Computed values

formula  space group  theory  ΔHf [eV/atom]
CaY3Se4  Cmmm  r2SCAN+rVV10  -2.1
Ca2Y2O5  Cmce  HSE06  -3.3